DFT results

| Crystal | Theory | Surface energy σ [J m-2] |
|---|---|---|
| (110) chalcopyrite As$_{2}$CdGe surface | r²SCAN+rVV10 | 0.7 |